compound & space group & case & method & remark & result \\
\hline
hexagonal perovskite barium nickel trioxide & - & Ge_O, 1-in-18 replacement & DFT (r2SCAN) & doubtful & substitution energy E_sub 3.05 eV \\
K2Li2SnTe4 & - & film with its surfaces parallel to the (110) planes, thickness ≈ 9 Å, indices referred to the ordered cell, Se substituted for the outermost Te & N12-SX & - & theoretical band gap 2.31 eV \\
WVO4 & Pmn21 & - & DFT-PBEsol & doubtful & bulk modulus B 242 GPa \\
Mg6IrZn & I4/mmm & - & optB86b-vdW & - & D(E) averaged from about 0.4 eV below to about 0.4 eV above EF 0.321 states/eV per atom \\
MgZrPd2 & Fm-3m & (110) face, thickness t = 4.6 Å & DFT-PBEsol & - & surface energy 1.46 J/m^2 \\
Mn3Sn & - & (10-10) film, about 9 Å thick, with Pb for the outermost Sn & DFT-PBEsol & doubtful & workfunction 4.27 eV \\
Hf2FeCo6 & C2/m & - & MACE-MPA-0 (machine-learned potential) & - & volume 13.0 Å^3/atom \\
palladium & Fm-3m & - & LAK & - & D(E) averaged from about 0.4 eV below to about 0.4 eV above EF 1.759 states/eV per atom \\
Ta3Au2 & I4/mmm & - & DFT (LDA) & - & D(E) averaged from about 0.2 eV below to about 0.2 eV above EF 0.622 states/eV per atom \\
BaMg2AgGa & I4mm & neutral Ga_Ag, 25-atom cell, chemical potentials of the pure elements & DFT (r2SCAN) & - & defect formation enthalpy ΔHf -0.57 eV \\
VMo2CrN4 & P3m1 & - & MACE-MPA-0 (machine-learned potential) & - & C44 150.1 GPa; polycrystalline Poisson's ratio ν (Hill average) 0.303; longitudinal sound velocity vl (polycrystalline) 8.581 km/s; transverse sound velocity vt of the polycrystalline aggregate 4.564 km/s; θD from the mean sound velocity 721.2 K \\
InGa4P3As2 & I-4m2 & neutral Va_P (site 2 of 2), 30-atom cell, chemical potentials of the pure elements & DFT (LDA) & doubtful: it includes the strain energy of another functional's geometry & defect formation enthalpy ΔHf 3.66 eV \\
KNa2GaH6 & Fm-3m & - & BLYP & doubtful: it includes the strain energy of another functional's geometry & ΔHf -0.02 eV/atom \\
MnAl2 & Fddd & (010) face, thickness t = 3.9 Å & PBEsol+DMFT & - & largest persistent d-electron local moment in the paramagnet 2.754 Bohr magnetons; maximum equal-time d-shell moment 3.059 Bohr magnetons \\
Mg3Zr & P4/mmm & neutral Va_Zr, 48-atom supercell, Zr-rich conditions & MACE-MPA-0 (machine-learned potential) & doubtful: it relaxed to a cell whose proportions differ from the given one's by over 8% & defect formation enthalpy ΔHf 1.62 eV \\
Li5AlS4 & P21/m & - & DFT (r2SCAN) & - & lattice constant a 6.228 Å; b 7.789 Å; unit-cell edge length c 6.864 Å \\